Calculated properties

HSE06+D3(BJ) predicts that SrBi2O4 [C2/m] (+0.75% (100) biaxial strain) has a calculated band gap Eg of 3.72 eV.
r²SCAN gives Cs2Y2S3Te [P3m1] (-3% (0001) biaxial strain) a calculated band gap Eg of 0.91 eV.
HSEsol predicts that Te2Se [Cmcm] has a calculated band gap Eg of 0.00 eV.
HSEsol predicts that Al3As2Sb [I-4m2] (P = 2 GPa) has a calculated band gap Eg of 1.63 eV.
HSEsol gives TmZn2 [Imma] a calculated band gap Eg of 0.00 eV.
mTASK predicts that SrMg2TeO6 [R-3] (P = 2.5 GPa) has a calculated band gap Eg of 5.28 eV.
HSE06+D3(BJ) gives V3MoS5Se3 [P3m1] a calculated band gap Eg of 0.00 eV.
HSE gives akimotoite (MgSiO3) ([11-20], [0001] shear strain component = +6.75%) a calculated band gap Eg of 8.07 eV. Experimentally, unstrained MgSiO3 (enstatite, Pbca) has a band gap of 8.8 eV (300 K, normal-incidence specular reflectance).